Computed values

- (Al, Ta)-codoped t-HfO2 (P42/nmc) with dopants on 6.25% and 6.25% of cation sites, respectively, zero external stress, random alloy modelled by one Hf28Al2Ta2O64 SQS: r2SCAN+rVV10 (remark: the tetragonal cell is distorted, and is tetragonal only on average) effective CN of O 3.0, d_mean(O), bond length 2.085 angstrom